Computed values

C₃H₆NSb (C2/c)
functional: DD-RSH-CAM
calculated E_gap: 5.8 eV

KRb₅Ag₂Br₄ (C2/m), -0.75% uniaxial deformation along [100]
functional: HSE06
calculated E_gap: 2.3 eV